First-principles data

At the r²SCAN level, the (213) surface of Nb5Si3 (I4/mcm) shows a surface energy of 2.37 J/m2.

According to r²SCAN, the (221) surface plane of tetragonal praseodymium palladium antimonide (PrPd₄Sb₂) (P4₂/mnm) has a surface energy of 1.06 J/m2.

At the r²SCAN level, the (0001) surface plane of hexagonal gadolinium iron boride (GdFe₄B) (P6/mmm) shows a surface energy of 2.33 J/m2.

At the r²SCAN+rVV10 level, the (112̄0) surface plane of rhombohedral bismuth indium selenide (Bi₃In₃Se₈) (R3̄m) shows a surface energy of 0.35 J/m2.

At the r²SCAN level, the (210) surface plane of tetragonal Sr₃Hg₂ intermetallic (P4/mbm) shows a surface energy of 0.50 J/m2.

At the r²SCAN level, the (131) surface plane of orthorhombic lanthanum palladium silicide (LaPdSi₂) (Cmcm) shows a surface energy of 1.11 J/m2.

At the r²SCAN level, the (010) surface plane of orthorhombic barium vanadium nitride (Ba₂VN₃) (Cmce) shows a surface energy of 0.50 J/m2.

According to r²SCAN, the (31-1) surface of Fe2Ni3 (C2/m) has a surface energy of 2.23 J/m2.

At the PBEsol level, the (111) surface plane of tetragonal titanium silicide (Ti₂Si) (I4/mcm) shows a surface energy of 2.53 J/m2.

According to r²SCAN, the (213̄1) surface plane of hexagonal lithium palladium platinum boride (LiPd₂PtB) (P6̄2m) has a surface energy of 1.59 J/m2.

As measured, GaAs (zinc-blende, F-43m) has a surface energy of 0.86 J/m² ((110) face). According to r²SCAN, the (001) surface plane of tetragonal gallium arsenide (GaAs) (I4/mmm) has a surface energy of 0.10 J/m2.

According to r²SCAN, the (102̄) surface plane of monoclinic GePN₃ (P2₁) (remark: may be polar) has a surface energy of 1.76 J/m2.

At the r²SCAN level, the (101̄0) surface plane of hexagonal gadolinium cobalt boride (GdCo₃B₂) (P6/mmm) shows a surface energy of 2.57 J/m2.

At the r²SCAN level, the (221) surface plane of cubic CuAl intermetallic (Pm3̄m) shows a surface energy of 1.02 J/m2.

At the r²SCAN level, the (101̄2) surface plane of hexagonal Zr₅Si₃B (P6₃/mcm) shows a surface energy of 1.96 J/m2.

At the r²SCAN level, the (0001) surface plane of rhombohedral Ti₄C₃Bi (R3̄m) shows a surface energy of 0.29 J/m2.